Computed values

Sr2IrP [Amm2] by r2SCAN+rVV10 → main component Vzz of the EFG tensor at Ir -52.8 ×10²¹ V/m², ηQ(Ir) 0.06, size of the Ir NMR quadrupolar coupling CQ 1041 MHz, highest zero-field quadrupole resonance frequency of the Ir nuclei 521 MHz
RbIrWO6 [Imma] by DFT (r2SCAN) → Curie–Weiss θ -6.2 K